| formula | symmetry | case | functional | remark | mean electron effective mass [m_e] | experiment |
|---|---|---|---|---|---|---|
| 14H-carborundum | - | - | GFN1-xTB (tight binding) | - | 0.64 | SiC (α, wurtzite, P63mc): electron mass = 0.6 m_e |
| Sn2ZrS6 | P-3m1, trigonal | same cell size and shape as Sn2PtS6 | GLLB-SC | - | 0.62 | - |
| WMoSe4 | - | isolated sheet | DFT-PBE | - | 0.45 | - |
| proustite silver orthothioarsenite | - | - | MS2 | - | 0.46 | - |
| W2Mo2Se3Te5 | P3m1 | - | GLLB-SC | doubtful: the gap is so narrow that the bands may be inverted | 0.64 | - |
| Ag2Al2SeS3 | C2 | - | DFT-PBEsol | - | 0.19 | - |
| Hf2GeSiO8 | Cmm2, orthorhombic | +5.4% [001]/[100] shear strain | DFT-PBEsol | - | 0.57 | - |
| LuNaSSe | I41md, tetragonal | +1% uniaxial deformation along [110] | PBE+rVV10L | - | 0.37 | - |
| RbKCa2F6 | Fm-3m, cubic | +3% [001] uniaxial strain, lateral dimensions fixed | WC | - | 0.53 | - |
| SnGe4SiN8 | C2/m, monoclinic | ε_biax = +2.4% in the (010) plane, all other strains zero | DFT-PBE | - | 0.14 | - |
| Pb2O3 (dilead trioxide) | Cmcm, orthorhombic | - | DFT-PBEsol | - | 0.50 | - |
| TaSbO5 | I4mm, tetragonal | - | DFT-PBEsol | - | 0.98 | - |
| HfWO5 | C2 | +1.2% biaxial strain in the (100) plane | DFT-PBEsol | - | 1.90 | - |
| Ag2SnCl6 | Fm-3m, cubic | - | DFT-PBE | - | 0.43 | - |
| pyrite-type magnesium ditelluride | - | biaxial ε∥ = -1.5%, (111) plane | DFT-r2SCAN | - | 0.48 | - |
| Ruddlesden-Popper Sr2ZrO4 | I4/mmm, tetragonal | at 4 GPa | rVV10 | doubtful | 0.52 | - |
| Sc2In2GaN5 | R3m, rhombohedral | - | revPBE | - | 0.38 | - |
| MgCdZnS3 | P3m1, trigonal | - | DFT (LDA) | - | 0.23 | - |
| CdZnHf2O6 | R3, rhombohedral | - | DFT-r2SCAN | - | 0.43 | - |
| LaYAl2O6 | I-42m, tetragonal | at 1.5 GPa | DFT-PBEsol | - | 0.62 | - |
| Na2CaH2Cl2 | P4/mmm | - | r2SCAN+D3(BJ) | - | 0.63 | - |
| Zr2GeO6 | Immm | - | DFT-PBEsol | - | 0.51 | - |
| K2PbSnBr6 | P4/mmm, tetragonal | - | DFT-PBE | - | 0.18 | - |
| SnSi4Ge5 | Cm, monoclinic | - | DFT (LDA) | - | 0.27 | - |
| cubic potassium hexabromostannate(IV) | - | - | DFT-r2SCAN | - | 0.34 | - |
| Pb6S5Se | P2/m | - | DFT-r2SCAN | doubtful | 0.18 | - |
| CuPt-type InGaP2 | - | - | DFT-PBEsol | - | 0.08 | InGaP2 (partially ordered, R3m): electron mass = 0.08 m_e (film, from linear shift of interface free-electron to acceptor line in GaAs/InGaP2 heterostructure, magneto-photoluminescence) |
| CdS | P63mc | - | WC | - | 0.11 | CdS (phase not stated): electron mass = 0.2 m_e (isotropic) |
| Ca2F3Cl | R3m, rhombohedral | at 4 GPa | DFT-PBE | - | 0.61 | - |
| In2GaAlSb4 | Cm, monoclinic | - | DFT-r2SCAN | - | 0.03 | - |
| Y2CdSe4 | P3m1, trigonal | - | DFT-PBE | doubtful | 0.82 | - |
| Ba2ZrTiO6 | Amm2, orthorhombic | biaxial ε∥ = +3%, (001) plane | rev-vdW-DF2 | - | 1.69 | - |